According to RPBE, C diffusion along the coincidence interface of Mo(110) with Ti-terminated TiN(111) (periodic interface cell with 14:13 surface cells, 0.8° between the lattices, TiN strain 0.2% × -2.7%) (remark: the same calculation in r2SCAN missed its lab check; an idealized interface) has a relative stability of substitutional C (energy above the lowest-energy C state there) of 2.67 eV and an excess energy of C on an interstitial site over the most favorable C configuration there of 0.00 eV.